Computed values

bilayer of WSiGeN4 (N-Si-N-W-N-Ge-N from the bottom) on WSi2N4 with its upper layer shifted 5/12 of the cell's long diagonal from AbBcBbA AbBcBbA stacking, sites lettered from the bottom, anions in capitals, strained to a common lattice, AbBcBbA BcCaCcB is at 1/3 / r²SCAN+rVV10 (remark: not checked against measurements) / energy relative to AbBcBbA BcCaCcB stacking: 7.43 meV per unit cell / d_int (distance between the layers' facing atomic planes): 3.039 Å / Δφ (electrostatic potential in vacuum, above minus below): -457.4 mV